DFT results

| Crystal | Symmetry | Case | Method | Calculated minimum direct band gap [eV] |
|---|---|---|---|---|
| ordered In$_{0.25}$Ga$_{0.75}$Te$_{0.125}$Se$_{0.875}$ | P3m1, #156 | under +3.6% shear between [1$\bar{1}$00] and [0001] | DFT-LDA | 0.339 |
| ordered In$_{0.5}$Ga$_{0.25}$Al$_{0.25}$N | P3m1, #156 | under biaxial strain of -0.5% in the (0001) plane | HSE06@PBE | 1.496 |
| HgZnS2 | R3m | at 6 GPa | HSE06@PBE | 1.482 |
| AlGaInN$_3$ | P2$_1$, #4 | - | DFT (r2SCAN) | 2.149 |